niobium dioxide (#12), -1.5% uniaxial strain along [001]
functional: PBE
energy difference ΔE with respect to the unstrained lattice: 1.650 meV/atom
σ_uniaxial (tensile > 0): -2.474 GPa

cubic spinel germanium nitride, +2% uniaxial strain along [110], other dimensions held
functional: PBE
energy difference ΔE with respect to the unstrained lattice: 5.278 meV/atom
σ_uniaxial (tensile > 0): 8.800 GPa

AgCu₂Au (#156), +1.2% biaxial strain in the (10-10) plane
functional: revPBE
remark: doubtful
energy difference ΔE with respect to the unstrained lattice: 1.646 meV/atom

MgZn2S2Se (P3m1), +3% biaxial strain in the (0001) plane, other dimensions held
functional: PBE
energy difference ΔE with respect to the unstrained lattice: 16.23 meV/atom
⟨σ∥⟩ (tension positive): 3.786 GPa

Al₄TeSe₂S (#156), +2.25% shear strain between [1-100] and [0001]
functional: PBE+D4
energy difference ΔE with respect to the unstrained lattice: 0.389 meV/atom
shear stress τ: 0.227 GPa

ordered Al₀.₅Ga₁.₅O₃ (#8), +1.5% biaxial strain in the (001) plane, other dimensions held
functional: GFN1-xTB (tight binding)
energy difference ΔE with respect to the unstrained lattice: 4.396 meV/atom
⟨σ∥⟩ (tension positive): 4.117 GPa

SnGeSSe₃ (#156), +1% uniaxial strain along [1-100]
functional: revPBE+D3(BJ)
remark: doubtful: it relaxed to a cell whose proportions differ from the given one's by over 8%
energy difference ΔE with respect to the unstrained lattice: 0.458 meV/atom
σ_uniaxial (tensile > 0): 0.822 GPa

Cd2HgTe3 (I-4m2), -2.4% biaxial strain in the (001) plane
functional: PET-OMAD-S (machine-learned potential)
energy difference ΔE with respect to the unstrained lattice: 4.386 meV/atom
⟨σ∥⟩ (tension positive): -0.884 GPa

soda niter (sodium nitrate), +1.5% biaxial strain in the (0001) plane, other dimensions held
functional: PBEsol
energy difference ΔE with respect to the unstrained lattice: 0.747 meV/atom
⟨σ∥⟩ (tension positive): 1.175 GPa

wurtzite BeTe (P63mc), +1.5% uniaxial strain along [11-20], other dimensions held
functional: PBE+SOC
energy difference ΔE with respect to the unstrained lattice: 2.889 meV/atom
σ_uniaxial (tensile > 0): 2.537 GPa

SrCaTi₂O₆ (#121), -1.2% biaxial strain in the (001) plane
functional: r2SCAN+D3(BJ)-ATM
energy difference ΔE with respect to the unstrained lattice: 3.492 meV/atom
⟨σ∥⟩ (tension positive): -4.128 GPa

ScInGa₂Al₂N₆ (#8), +1% biaxial strain in the (100) plane, other dimensions held
functional: MACE-MPA-0 (machine-learned potential)
energy difference ΔE with respect to the unstrained lattice: 2.625 meV/atom
⟨σ∥⟩ (tension positive): 3.292 GPa

InAlPAs (#25), -1.5% biaxial strain in the (001) plane
functional: PET-OMat-S (machine-learned potential)
energy difference ΔE with respect to the unstrained lattice: 3.404 meV/atom
⟨σ∥⟩ (tension positive): -1.477 GPa

W₃MoSe₆Te₂ (#156), -0.75% biaxial strain in the (0001) plane
functional: MACE-MPA-0+D3(BJ) (machine-learned potential)
energy difference ΔE with respect to the unstrained lattice: 1.296 meV/atom
⟨σ∥⟩ (tension positive): -1.313 GPa

zinc metastannate (#12), +1.5% uniaxial strain along [001]
functional: PBE
energy difference ΔE with respect to the unstrained lattice: 0.842 meV/atom
σ_uniaxial (tensile > 0): 1.607 GPa

LaIr2 (Fd-3m), -1.2% uniaxial strain along [110]
functional: SevenNet-l3i5 (machine-learned potential)
energy difference ΔE with respect to the unstrained lattice: 1.273 meV/atom
σ_uniaxial (tensile > 0): -1.768 GPa

Ba2FeNbO6 (P4/mmm), -0.8% biaxial strain in the (110) plane
functional: CHGNet 0.3.0 (machine-learned potential)
energy difference ΔE with respect to the unstrained lattice: 1.136 meV/atom
⟨σ∥⟩ (tension positive): -1.601 GPa

YZnGaO₄ (#160), +1.6% biaxial strain in the (10-10) plane
functional: PBE
energy difference ΔE with respect to the unstrained lattice: 4.595 meV/atom
⟨σ∥⟩ (tension positive): 3.513 GPa

ScGaO₃ (#8), -2.4% biaxial strain in the (010) plane
functional: PBE
energy difference ΔE with respect to the unstrained lattice: 13.21 meV/atom
⟨σ∥⟩ (tension positive): -7.711 GPa

Al₄P₂AsSb (#111), -3.6% uniaxial strain along [110]
functional: MACE-MPA-0 (machine-learned potential)
energy difference ΔE with respect to the unstrained lattice: 9.968 meV/atom
σ_uniaxial (tensile > 0): -3.775 GPa

K₅AgS₃ (#189), +3% biaxial strain in the (0001) plane
functional: PBEsol
energy difference ΔE with respect to the unstrained lattice: 9.354 meV/atom
⟨σ∥⟩ (tension positive): 1.475 GPa

LaYCu₂Sb₄ (#99), -1.2% biaxial strain in the (110) plane
functional: SevenNet-l3i5 (machine-learned potential)
energy difference ΔE with respect to the unstrained lattice: 2.070 meV/atom
⟨σ∥⟩ (tension positive): -1.170 GPa

MgSiAs2O8 (Amm2), -2% uniaxial strain along [010]
functional: PBEsol
energy difference ΔE with respect to the unstrained lattice: 4.194 meV/atom
σ_uniaxial (tensile > 0): -5.747 GPa

ZnTe (F-43m), -1% biaxial strain in the (110) plane
functional: r2SCAN+D3(BJ)
energy difference ΔE with respect to the unstrained lattice: 1.854 meV/atom
⟨σ∥⟩ (tension positive): -1.051 GPa